{"compound": "amorphous InGaZnO4 (cooled at 3 K/ps)", "system": "O atom (bonded to 1 Ga and 3 Zn at 1.84 to 2.10 Å), defect-free, quenched sample 3", "method": "LAK on r2SCAN geometries", "remark": "such values missed their lab check; a learned potential made the glass", "electric quadrupole coupling constant C_Q of the O-17 nucleus [MHz]": -2.65}